LiPbF3 (R3c); r2SCAN; d_NN(Li–F): 1.94 Å; d_NN(Pb–F): 2.44 Å
Hf3Zr3CoGa2 (P-62m); r2SCAN; d_NN(Zr–Co): 2.56 Å; d_NN(Hf–Ga): 2.90 Å